First-principles data

SrCa$_{2}$LaIr (P4/mmm) by DFT (PBEsol) -> heat of formation -0.24 eV atom⁻¹
Ni$_{2}$AgAl$_{3}$ (P3m1), Cu-on-Ni substitution (Cu$_\text{Ni}$) (6-fold site), sublattice concentration 1/8 by DFT (PBEsol) -> electronic density of states near the Fermi level (within about 0.4 eV) 0.492 states/eV per atom
Cs2HgSnTe4 (I-42m) by hybrid DFT (HSE06) -> calculated largest gap near E$_{F}$ 1.482 eV, calculated energy gap between occupied and unoccupied states 1.482 eV
cubic Laves phase TiCr$_{2}$, W-on-Ti substitution (W$_\text{Ti}$), sublattice concentration 1/8 by DFT (r2SCAN) -> electronic density of states near the Fermi level (within about 0.4 eV) 0.575 states/eV per atom
Li2O (Fm-3m), Cd substituting for Li, 2.5% Cd by revM11 -> calculated energy gap between occupied and unoccupied states 6.071 eV, total spin magnetic moment of the cell 1 μ_B, largest local magnetic moment (spin contribution) 0.247 μ_B
Ca6PdAu5 (Cmmm), (010) surface, 7.5 Å film by HISS -> E$_{vac}$ − E$_{F}$ 2.93 eV
Ba$_{5}$RhAu$_{2}$ (Pbam), (010) facet, 13.4 Å thick film by hybrid DFT (HSE06) -> calculated VBM–CBM gap 0.00 eV
Cs$_{3}$Au$_{2}$Br (P4/mmm), (110) facet, 8.9 Å thick film by PET-OMAD-S+D3(BJ) (machine-learned potential) -> surface energy γ 0.37 J m-2
MgYNiCu (F$\bar{4}$3m) by DFT (PBEsol) -> bulk modulus B$_{0}$ 85 GPa
MnGaGe (I4/mmm), (100) facet, 7.8 Å thick film by hybrid DFT (HSE06) -> magnetic moment per atom 1.33 μB per atom
Sr$_{2}$AuIn$_{6}$ (P$\bar{3}$), neutral In vacancy (V$_\text{In}$), calculated in a cell of 27 atoms by WC -> electronic density of states near the Fermi level (within about 0.4 eV) 0.480 states/eV per atom
Pt$_{2}$AgSe$_{3}$ (P$\bar{3}$m1) by hybrid DFT (HSE06) -> calculated largest gap near E$_{F}$ 0.615 eV, calculated energy gap between occupied and unoccupied states 0.615 eV
NbIr$_{4}$Al$_{5}$ (P4/mmm) by hybrid DFT (HSE06) -> electronic density of states near the Fermi level (within about 0.2 eV) 0.169 states/eV per atom
Mn$_{3}$Fe$_{2}$Co$_{2}$ (R3m), (11$\bar{2}$0) facet, 6.0 Å thick film by DFT (r2SCAN) (remark: doubtful: it includes the strain energy of another functional's geometry) -> surface energy γ 1.30 J m-2
CdZnO2 (Pna21), Ag substituting for Cd, 1 in 8 by MS1 -> total spin magnetic moment of the cell 1 μ_B, largest local magnetic moment (spin contribution) 0.338 μ_B
BaIr2GaSn (P4/nmm), neutral Sn-on-Ir antisite (4-fold site), 30-atom cell by DFT (PBEsol) -> electronic density of states near the Fermi level (within about 0.4 eV) 0.554 states/eV per atom
cesium hydride (P$\bar{6}$m2), neutral H vacancy (V$_\text{H}$), calculated in a cell of 36 atoms by WC -> total spin magnetic moment of the cell 1 μ_B, largest local magnetic moment (spin contribution) 0.125 μ_B
Hf$_{6}$In$_{5}$Sb (Cmmm), Tl-on-In substitution (Tl$_\text{In}$) (site 2 of 3), sublattice concentration 1/15 by DFT (r2SCAN) -> substitution energy E$_{sub}$ 0.63 eV
Nb$_{3}$CN$_{2}$ (P2$_{1}$), (110) facet, 8.8 Å thick film by hybrid DFT (HSE06) (remark: doubtful: it includes the strain energy of another functional's geometry) -> surface energy γ 2.92 J m-2
AgSeO3, sheet by TM -> E$_{vac}$ − E$_{F}$ 5.73 eV
In$_{4}$N$_{2}$PAs (P1), S-on-N substitution (S$_\text{N}$) (site 1 of 2), sublattice concentration 1/8 by HSE12s -> electronic density of states near the Fermi level (within about 0.4 eV) 0.066 states/eV per atom
CaMg$_{2}$Al$_{2}$N$_{4}$ (Cm), neutral Al vacancy (V$_\text{Al}$) (site 2 of 2), calculated in a cell of 27 atoms by hybrid DFT (HSE06) -> calculated largest gap near E$_{F}$ 1.532 eV, calculated energy gap between occupied and unoccupied states 0.753 eV, total spin magnetic moment of the cell 3 μ_B, largest local magnetic moment (spin contribution) 0.619 μ_B
Rb$_{2}$OsF$_{6}$ (Fm$\bar{3}$m), (110) facet, 12.2 Å thick film by r²SCAN+D3(BJ)-ATM -> magnetic moment per atom 0.22 μB per atom
Mg$_{3}$NiIn$_{3}$Ge$_{2}$ (P$\bar{6}$2m), (10$\bar{1}$0) facet, 18.8 Å thick film by DFT (r2SCAN) -> mean nearest-neighbour (NN) spacing 2.731 Å, distance between the top and bottom atomic planes of the slab 16.91 Å, minimum interatomic distance 2.653 Å